According to PBEsol on r2SCAN+rVV10 geometries, the 8-formula-unit SrTiO3 perovskite supercell with 4 Ba substituted for Sr and 4 Zr for Ti (one SQS supercell relaxed to zero stress, P1 symmetry, pseudocubic a ≤ b ≤ c) (remark: not checked against measurements) has an average BEC of Ti along a of 6.10 e, an average Born dynamical charge of Ti along b of 5.89 e, a mean titanium Born dynamical charge along c of 5.79 e, an average BEC of Zr along a of 6.35 e, an average Born dynamical charge of Zr along b of 6.33 e and a mean zirconium Born dynamical charge along c of 6.24 e.
According to PBEsol on r2SCAN+rVV10 geometries, rutile TiO2 with 1 Gd for Ti and 1 Ta for Ti in 16 formula units (lowest arrangement found, stress-free, space group Cm, the ideal rutile cell's axes a ≤ b) (remark: not checked against measurements; the rutile cell can't hold a distortion that may lower it) has an average BEC of Ti along a of 6.12 e, an average Born dynamical charge of Ti along b of 6.12 e, a mean titanium Born dynamical charge along c of 7.29 e, an average BEC of Gd along a of 4.39 e, an average Born dynamical charge of Gd along b of 4.39 e and a mean gadolinium Born dynamical charge along c of 4.99 e.